Crystal, System, Method, Remark, Result
bare W(110), "reaction WCl5 → WCl4* + Cl* at a full inhibitor layer of butanethiol (bound by BuSH → C4H9S* + ½ H2; 6.1 per nm²), 1.48 nm² cell", r2SCAN+rVV10, "the inhibitors move aside, over an unknown barrier", Bader charge of the reacting Cl atom at the transition state -0.62 e
Mo(110) + (2×1)-O(3-fold hollow) at θ = 1/2, "reaction MoO2Cl2 → MoO2Cl* + Cl* at a full inhibitor layer of (dimethylamino)trimethylsilane (bound by SiMe3(NMe2) → SiC3H9* + C2H6N*; 1.1 per nm²), less one molecule per cell,, 1.82 nm² cell", r2SCAN+rVV10, an unconfirmed saddle, Bader charge of the reacting Cl atom at the transition state -0.58 e
β-Si3N4(0001) covered with Cl (6.0 nm⁻²) and NH (6.0 nm⁻²), "reaction Ru(tmm)(CO)3 → Ru(tmm)(CO)2* + CO (Ru(tmm)(CO)3 = tricarbonyl(trimethylenemethane)ruthenium), 1.50 nm² cell", r2SCAN+rVV10, -, Bader charge of the reacting Cl atom at the transition state -0.79 e; Bader charge of the reacting Ru atom at the transition state 0.83 e; Bader charge of the reacting C atom at the transition state 1.16 e
"chlorinated monoclinic HfO2(-111), with 2.3 terminal Cl and 6.9 bridging Cl per nm²", "reaction Cl* + Hf(OtBu)4 → OtBu* + HfCl(OtBu)3 (Hf(OtBu)4 = tetrakis(tert-butoxo)hafnium), 1.31 nm² cell", r2SCAN+rVV10, crowded by its periodic images; includes the strain of a crowded layer, Bader charge of the reacting Cl atom at the transition state -0.72 e; Bader charge of the reacting O atom at the transition state -1.20 e